## gallium mononitride, Re-for-Ga substitution, charge +1, spin 1/2, about Cs symmetry, nucleus: Ga with 4 N at 1.94 to 1.97 Å, 3.34 Å from the atom with the most spin
r2SCAN on HSE06 geometries results
remark: the isotropic part lacks core polarization; in a test radical the isotropic part was over 25% off the all-electron value
isotropic ⁶⁹Ga hyperfine coupling a: -19.7 MHz
axial ⁶⁹Ga hyperfine coupling b (A∥ = a + 2b): -0.52 MHz